Task: estimate the DFT-HSE06 result for SrPbAl2O6 (#225).
Answer: enthalpy of formation -2.13 eV/atom